DFT results

[r2SCAN+rVV10] Ga6N2P3As [P3m1, #156]: theoretical band gap = 0.00 eV
[RS-DDH+SOC] Y2Sc3In2N7 [R3m]: theoretical band gap = 1.52 eV
[DFT (PBEsol)] In7P2As3Sb2 [R3m, #160], -2.25% uniaxial strain along [1-100]: energy relative to the unstrained cell = 2.755 meV/atom, uniaxial stress, positive in tension = -1.418 GPa
[r2SCAN+rVV10] MoRuNi2 [I-4m2]: density of states within about 0.2 eV of the Fermi level = 0.899 states/eV per atom, mean Fermi velocity = 2.865 10⁵ m/s
[SevenNet-0 (machine-learned potential)] Cd3Se2Te [Imm2, #44] (remark: without LO-TO splitting): highest zone-center phonon = 165 cm⁻¹
[HSE06 hybrid DFT] AgCu [P63/mmc]: theoretical band gap = 0.00 eV
[EAM (force field)] Au6Pd [P4/mmm]: bulk modulus = 155 GPa
[DSH] CsLiHfF6 [P312]: theoretical smallest direct gap = 13.17 eV